* alpha-Al₂O₃ (R-3c, #167), missing Al atom, charge -2, spin 1/2, about C1 symmetry, nucleus: Al with 6 O at 1.84 to 1.99 Å, 1.99 Å from the atom with the most spin: DD-PBE0 on HSE06 geometries (remark: the isotropic part lacks core polarization) isotropic ²⁷Al hyperfine coupling a -12.1 MHz, axial ²⁷Al hyperfine coupling b (A∥ = a + 2b) 1.04 MHz
* wurtzite AlN (P63mc), Ge on N's site, charge +2, spin 3/2, about C3v symmetry, nucleus: Al with 4 N at 1.86 to 2.11 Å, 1 Ge at 2.44 Å and 3 Al at 2.61 Å, 2.44 Å from the atom with the most spin: PBEsol on HSE06 geometries (remark: the isotropic part lacks core polarization) isotropic ²⁷Al hyperfine coupling a -7.67 MHz, axial ²⁷Al hyperfine coupling b (A∥ = a + 2b) 2.73 MHz